Simulation summary

Within r²SCAN, TiMnRuSn intermetallic (F-43m) (remark: doubtful) is found to have a magnetization M of 0.51 Bohr magnetons per atom.
A (1 0 0) slab of Ni3Cu2Ga intermetallic (Cmmm) (5.5 Å film) was studied in LDA (remark: doubtful), where its DOS near EF (about ±0.2 eV) equals 0.986 states/eV per atom.
the hafnium titanium nitride Hf2TiN (Immm) was studied in vdW-DF2 (remark: doubtful: it includes the strain energy of another functional's geometry), where its E_f equals -0.93 eV/atom.
Within HISS, the (010) surface of Mg8Ag2In (Imm2) (7.1 Å film) (remark: doubtful: it includes the strain energy of another functional's geometry) is found to have an E_surf of 0.75 J/m².
In experiments on HfSe3 (P21/m), the optical gap is 1.02 eV (ZrSe3 type, diffuse reflectance spectroscopy). Within r²SCAN+D3(BJ), the hafnium selenide HfSe3 (P2_1/m) is found to have a calculated widest band gap in the vicinity of the Fermi level of 0.529 eV and a calculated electronic gap between occupied and empty levels of 0.529 eV.
A (0 1 0) slab of Ag2SiSeTe2 (Cmc2_1) (7.4 Å film) was studied in HISS, where its calculated Eg (direct) equals 2.300 eV.
Within HSE06+D3(BJ), a neutral Zr-on-Hf antisite (site 1 of 2) in Hf2ZrTiS8 (P3m1) (36-atom cell, from the pure elements) (remark: doubtful: it includes the strain energy of another functional's geometry) is found to have an energy of formation of 0.09 eV.
AgGe2As3 (Cc) was studied in PBEsol, where its lowest zone-centre optic mode frequency (negative when imaginary) equals 35.13 cm^-1.
Within PBEsol, a neutral B antisite on the Ni site (BNi) (site 2 of 3) in nickel boride Ni7B3 (P6_3mc) (40-atom cell) is found to have a DOS near EF (about ±0.4 eV) of 0.635 states/eV per atom.
A (1 1 0) slab of IrNi4 intermetallic (I4/m) (11.9 Å film) was studied in HSE06, where its DOS near EF (about ±0.2 eV) equals 0.225 states/eV per atom, its spin polarization P close to the Fermi level equals 3.26 % and its largest local spin magnetic moment μ_spin equals 1.123 μ_B.
A neutral F interstitial (F(i)) in scandium manganese fluoride ScMnF5 (C2/c) (28-atom cell) was studied in DD-RSH-CAM, where its calculated electronic gap between occupied and empty levels equals 3.604 eV, its total magnetization of the cell equals 19 μ_B and its largest local spin magnetic moment μ_spin equals 4.460 μ_B.
Within LDA, a sheet of InSbS (C2/m) (2 layers) is found to have a valence band maximum below the vacuum level of 5.39 eV.
Pb3S2Te (C2/c) was studied in r²SCAN+rVV10, where its calculated widest band gap in the vicinity of the Fermi level equals 0.735 eV and its calculated electronic gap between occupied and empty levels equals 0.735 eV.
The neutral C interstitial (C(i)) in NbIr2Rh intermetallic (P4/mmm) (32-atom cell, from the pure elements) was studied in mBEEF (remark: doubtful: it includes the strain energy of another functional's geometry), where its energy of formation equals 1.54 eV.
Ba3SrSnS5 (Cm) was studied in HSE06 (remark: doubtful: it includes the strain energy of another functional's geometry), where its ΔE_mix vs. I4/m Sr4SnS5 and I4/m Ba4SnS5 equals 3.881 meV per atom.
Within HSE06+D3(BJ), a sheet of SbSe2 (P-3m1) (3 layers) is found to have a calculated energy band gap of 0.00 eV.
A (1 0 0) slab of Fe2Pd3Ni intermetallic (C2/m) (3.9 Å film) was studied in PBEsol, where its E_surf equals 2.11 J/m².
A (1 1 0) slab of NiAu4Cu5 intermetallic (P4/mmm) (6.2 Å film) was studied in optPBE-vdW, where its DOS near EF (about ±0.2 eV) equals 0.516 states/eV per atom.
Mg4ZnSTe2Se2 (P1) was studied in r²SCAN-L, where its harmonic average of the effective mass of holes over crystal directions equals 0.655 m_e and its median energy of optical transitions equals 5.783 eV.
Y-site In (InY) in yttrium scandium nitride Y2ScN3 (P-3m1) (1 in 18) was studied in CAM-B3LYP, where its calculated widest band gap in the vicinity of the Fermi level equals 3.952 eV and its calculated electronic gap between occupied and empty levels equals 3.952 eV.
Within PBEsol, B-site Cl (ClB) (site 1 of 3) in tantalum tungsten boride Ta3W3B4 (Cm) (1 in 12) is found to have a substitution energy E_sub of 5.23 eV.
Within r²SCAN, CdHg6SeTe2S4 (Cm) is found to have an avg. distance from Te to its 4 NNs of 2.809 Å and an avg. distance from S to its 4 NNs of 2.589 Å.
Within sX-LDA, Cd4ZnS3Se2 (Cm) is found to have a calculated energy band gap of 1.50 eV.
Hf-site Ta (Ta(Hf)) in hafnium vanadium germanide Hf3V2Ge3 (P6_3/mcm) (1 in 12) was studied in HSE12s, where its DOS near EF (about ±0.4 eV) equals 0.388 states/eV per atom.